Calculated properties

## Ga5AlP2As4 in Pmm2, #25, strained +3.6% in shear between [010] and [001]
DFT-r2SCAN results
effective mass of electrons: 0.18 mₑ

## C16H4Br4N4 in P-1, #2, biaxially strained by +1.2% in the (100) plane
r2SCAN+D4 results
remark: doubtful
effective mass of electrons: 2.76 mₑ

## Ba2Ag4Sn2SeS5Te2 in P1
vdW-DF results
effective mass of electrons: 0.32 mₑ

## Ba3CaW2O6F8 in P1, #1
DFT-PBEsol results
remark: doubtful
effective mass of electrons: 2.93 mₑ

## RbLiH2Br2Cl2 in C2, #5, -1.2% [010] uniaxial strain
DFT (LDA) results
effective mass of electrons: 0.38 mₑ

## Li2SnGeS4 in Cm, #8
DFT-HSE06 results
effective mass of electrons: 0.46 mₑ

## ScInGaAlAs4 in Pm, #6
AM05 results
effective mass of electrons: 0.09 mₑ

## ZnN6 in C2, #5, biaxially strained by -1% in the (001) plane
AM05 results
effective mass of electrons: 1.67 mₑ